Simulation summary

| Formula | Symmetry | Method | Total magnetic moment per atom [μB per atom] |
|---|---|---|---|
| HgMo2O7 | Cmc21 | r²SCAN+D4 | 0.00 |
| LiIrSn2 | P-3m1, trigonal | r²SCAN+rVV10 | 0.00 |
| CsBa3I6 | P21/m, monoclinic | r²SCAN+rVV10 | 0.00 |
| Pd2Pt3Al2 | Ibam | r2SCAN | 0.00 |